Computed values

Within G₀W₀@r2SCAN (with r2SCAN's spin-orbit coupling added), cesium scandium telluride (CsSc₃Te₅) in C2/m, #12 is found to have a theoretical least direct gap by G0W0 with spin-orbit coupling of 1.33 eV and a theoretical excess of the least direct gap over the band gap by G0W0 with spin-orbit coupling of 0.23 eV.

Within a learned potential, on a structure that the potential relaxed and DFT didn't, rubidium barium bismuth fluoride (RbBaBiF₆) in Cm, #8 is found to have a volume by a learned potential, on a structure that it relaxed and DFT didn't of 18.28 Å³ per atom, a formation energy by a learned potential, on a structure that it relaxed and DFT didn't of -3.127 eV per atom and an energy above rivals by a learned potential, on a structure that it relaxed and DFT didn't of 23 meV per atom.